Calculated properties

reaction MoCpN(CO)* → MoN(CO)* + (Cp)* on Mo(110) by rev-vdW-DF2 (remark: this method missed its lab check; only an estimate, as no saddle converged) -> forward activation barrier from the adsorbed reactant 1.45 eV
cyclo[CH2CH2CH2CH2CH2CH]_ads → cyclo[CH2CH2CH2CH2CHCH]_ads + H_ads at the ruthenium (10-11) surface by rev-vdW-DF2 (remark: this method missed its lab check) -> forward activation barrier from the adsorbed reactant 0.29 eV
the reaction Rh(acac)3* → Rh(CH3C(O)CHC(CH2)O)(acac)2* + H* on Rh(111) precovered with 7.6 H per nm², 1.57 nm² cell, acac: acetylacetonate by optB88-vdW//rev-vdW-DF2 (remark: the same calculation in rev-vdW-DF2 missed its lab check on clean surfaces' barriers) -> forward activation barrier from the adsorbed reactant 0.67 eV, ΔΔE_TS (covered − clean, each vs. gas phase) 0.38 eV
cyclo[C(CF3)CHC(CF3)OSiHO]_ads → cyclo[C(CF3)CHC(CF3)OSiO]_ads + H_ads at the iridium (211) surface by rev-vdW-DF2 (remark: this method missed its lab check; the saddle is mainly another motion than the bond's breaking) -> forward activation barrier from the adsorbed reactant 0.36 eV
dissociation of adsorbed CH3CH2CH3 into adsorbed CH3CH2CH2 and an adsorbed H atom on Si-terminated MnP-type RhSi(011) (axes b < a < c) by RPBE//rev-vdW-DF2 (remark: the reactant is unbound in this method, so this means little) -> forward activation barrier from the adsorbed reactant 1.35 eV
cleavage of iodine from surface-bound SiBrI2, with SiBrI and I both staying adsorbed, on tetragonal MoSi2(112) terminated by silicon by optB88-vdW//rev-vdW-DF2 (remark: the same calculation in rev-vdW-DF2 missed its lab check; the surface itself rearranges) -> forward activation barrier from the adsorbed reactant 0.36 eV